First-principles data

Calculations on SiCl3* → SiCl2* + Cl* on Rh(100) with RPBE//rev-vdW-DF2 yield an activation energy from the adsorbed reactant of 0.05 eV.

With r²SCAN+rVV10//rev-vdW-DF2, we obtain for the reaction Ru(C6H6)(chd)* → Ru(cyclo[CH2CHCHCHCHCH])(C6H6)* + H* on Ru(0001) precovered with 7.5 CO per nm² (1.59 nm² cell, chd: 1,3-cyclohexadiene) (remark: the same calculation in rev-vdW-DF2 missed its lab check on clean surfaces' barriers) an activation energy from the adsorbed reactant of 1.16 eV and an ETS(covered) − ETS(clean), both relative to the gas phase of -0.35 eV.

Calculations on the reaction Ir(EtCp)(cod)* → Ir(cyclo[C(CHCH3)CHCHCHCH])(cod)* + H* on Ir(211) precovered with 7.7 O per nm² (1.82 nm² cell, cod: 1,5-cyclooctadiene) with optB88-vdW//rev-vdW-DF2 (remark: the same calculation in rev-vdW-DF2 missed its lab check on clean surfaces' barriers) yield an activation energy from the adsorbed reactant of 1.30 eV.

Calculations on the splitting of surface-bound RuF5 into adsorbed RuF4 and one fluorine adatom on the aluminum-terminated (100) face of RuAl precovered with 14.9 hydrogen atoms per square nanometer (surface cell area 1.07 nm²) with optB88-vdW//rev-vdW-DF2 (remark: the same calculation in rev-vdW-DF2 missed its lab check on clean surfaces' barriers; the layer rearranges into a higher form than its reference, and a lower one may exist) yield an activation energy from the adsorbed reactant of 0.66 eV.

With optB88-vdW//rev-vdW-DF2, we obtain for the reaction MoO(PhEt)* → Mo(PhEt)* + O* on Mo(321) precovered with 13.2 O per nm² (1.67 nm² cell, PhEt: ethylbenzene) (remark: the same calculation in rev-vdW-DF2 missed its lab check on clean surfaces' barriers; the layer has a lower arrangement that the search missed; the barrier may be too high, as the path starts above the reactants' lowest state) an activation energy from the adsorbed reactant of 1.85 eV.